- Sr2Mg6Sn3 (P-62m, no. 189), (10-10)-oriented surface, 22.4 Å film: r2SCAN surface energy 0.62 J/m²
- Ba2FeCu3Ga10 (Cm, no. 8): HSE06 formation energy -0.19 eV per atom